{"compound": "Si vacancy with added H near the interface of SiO2 on the polar faces of 4H-SiC", "system": "distance from interface 1 3.2 Å, within 4H-SiC, (0001) Si-face in contact with SiO2", "method": "hybrid DFT (HSE06)", "remark": "one site in one model; the defect moves or rebonds away from this site; not checked against measurements", "binding energy (positive if bound) relative to interstitial H 7.0 Å into the 4H-SiC (Fermi level at mid-gap of 4H-SiC) [eV]": 3.52}